[r2SCAN+rVV10 and r2SCAN] KNdGeS4 (No. 4): frequency of the strongest IR mode = 233 cm-1, band strength A of the most intense IR absorption = 309 km/mol, total infrared intensity = 1887 km/mol, ω_LO,max = 444 cm-1
[r2SCAN+rVV10 and r2SCAN] BaSeS (No. 63): frequency of the strongest IR mode = 130 cm-1, band strength A of the most intense IR absorption = 175 km/mol, total infrared intensity = 600 km/mol, ω_LO,max = 387 cm-1
[r2SCAN+U and HSE06] U2O(PO4)2 (No. 64): frequency of the strongest IR mode = 1117 cm-1, band strength A of the most intense IR absorption = 3284 km/mol, total infrared intensity = 15777 km/mol, ω_LO,max = 1250 cm-1
[DFT-r2SCAN] B-Ta2O5: frequency of the strongest IR mode = 716 cm-1, band strength A of the most intense IR absorption = 1885 km/mol, total infrared intensity = 12626 km/mol, ω_LO,max = 986 cm-1
[r2SCAN and HSE06] GdBiO4 (No. 14): frequency of the strongest IR mode = 388 cm-1, band strength A of the most intense IR absorption = 804 km/mol, total infrared intensity = 4893 km/mol, ω_LO,max = 668 cm-1
[r2SCAN+rVV10 and r2SCAN] HfNCl (No. 166): frequency of the strongest IR mode = 549 cm-1, band strength A of the most intense IR absorption = 2034 km/mol, total infrared intensity = 2486 km/mol, ω_LO,max = 706 cm-1
[r2SCAN+rVV10 and r2SCAN] MgIn2Se4 (R-3m): frequency of the strongest IR mode = 239 cm-1, band strength A of the most intense IR absorption = 629 km/mol, total infrared intensity = 1534 km/mol, ω_LO,max = 291 cm-1
[DFT-r2SCAN] SrCa2S3 (No. 71): frequency of the strongest IR mode = 221 cm-1, band strength A of the most intense IR absorption = 691 km/mol, total infrared intensity = 2482 km/mol, ω_LO,max = 333 cm-1
[r2SCAN and HSE06] Ag3PdF6 (No. 14): frequency of the strongest IR mode = 484 cm-1, band strength A of the most intense IR absorption = 435 km/mol, total infrared intensity = 1885 km/mol, ω_LO,max = 533 cm-1
[r2SCAN+U and HSE06] CsTiP2O7 (No. 14): frequency of the strongest IR mode = 1112 cm-1, band strength A of the most intense IR absorption = 1597 km/mol, total infrared intensity = 9811 km/mol, ω_LO,max = 1243 cm-1
[DFT-r2SCAN] Li4Ga3Si3O12Cl (P-43n): frequency of the strongest IR mode = 909 cm-1, band strength A of the most intense IR absorption = 4410 km/mol, total infrared intensity = 12820 km/mol, ω_LO,max = 1012 cm-1
[r2SCAN+rVV10 and r2SCAN] Ge2SeS (No. 26): frequency of the strongest IR mode = 223 cm-1, band strength A of the most intense IR absorption = 334 km/mol, total infrared intensity = 1606 km/mol, ω_LO,max = 323 cm-1
[r2SCAN+rVV10 and r2SCAN] Ba2MgSbAs (No. 36): frequency of the strongest IR mode = 127 cm-1, band strength A of the most intense IR absorption = 223 km/mol, total infrared intensity = 1315 km/mol, ω_LO,max = 269 cm-1
[r2SCAN+rVV10 and r2SCAN] TiGeSe4 (No. 36): frequency of the strongest IR mode = 234 cm-1, band strength A of the most intense IR absorption = 546 km/mol, total infrared intensity = 1064 km/mol, ω_LO,max = 335 cm-1
[r2SCAN+rVV10 and r2SCAN] AgInTeS (No. 9): frequency of the strongest IR mode = 300 cm-1, band strength A of the most intense IR absorption = 258 km/mol, total infrared intensity = 906 km/mol, ω_LO,max = 325 cm-1
[r2SCAN+rVV10 and r2SCAN] Cs2Te (Pnma): frequency of the strongest IR mode = 57 cm-1, band strength A of the most intense IR absorption = 52.3 km/mol, total infrared intensity = 180 km/mol, ω_LO,max = 112 cm-1
[r2SCAN+rVV10 and r2SCAN] Cu2In2Te3S (No. 5): frequency of the strongest IR mode = 277 cm-1, band strength A of the most intense IR absorption = 350 km/mol, total infrared intensity = 1311 km/mol, ω_LO,max = 297 cm-1
[r2SCAN+rVV10 and r2SCAN] ZrCl4 (No. 13): frequency of the strongest IR mode = 286 cm-1, band strength A of the most intense IR absorption = 284 km/mol, total infrared intensity = 1077 km/mol, ω_LO,max = 432 cm-1
[DFT-r2SCAN] Nd(OH)2Cl (P21/m): frequency of the strongest IR mode = 533 cm-1, band strength A of the most intense IR absorption = 548 km/mol, total infrared intensity = 2568 km/mol, ω_LO,max = 3770 cm-1
[r2SCAN+rVV10 and r2SCAN] Ag2SnSiTe4 (Fmm2): frequency of the strongest IR mode = 106 cm-1, band strength A of the most intense IR absorption = 559 km/mol, total infrared intensity = 1762 km/mol, ω_LO,max = 363 cm-1
[DFT-r2SCAN] Sr3W2O9 (C2/c): frequency of the strongest IR mode = 642 cm-1, band strength A of the most intense IR absorption = 2063 km/mol, total infrared intensity = 14457 km/mol, ω_LO,max = 897 cm-1
[DFT-r2SCAN] Cu2GaAlS4 (No. 121): frequency of the strongest IR mode = 416 cm-1, band strength A of the most intense IR absorption = 976 km/mol, total infrared intensity = 2223 km/mol, ω_LO,max = 467 cm-1
[DFT-r2SCAN] Zn2TeO5 (No. 15): frequency of the strongest IR mode = 470 cm-1, band strength A of the most intense IR absorption = 769 km/mol, total infrared intensity = 5130 km/mol, ω_LO,max = 779 cm-1
[DFT-r2SCAN] Zn3Ti2O7 (No. 36): frequency of the strongest IR mode = 206 cm-1, band strength A of the most intense IR absorption = 2281 km/mol, total infrared intensity = 17267 km/mol, ω_LO,max = 746 cm-1